Calculated properties

| formula | space group | functional | volume [Å³/atom] |
|---|---|---|---|
| PdK<sub>2</sub>Br<sub>2</sub>Cl<sub>4</sub> | I4/mmm, No. 139 | HSEsol | 26.8 |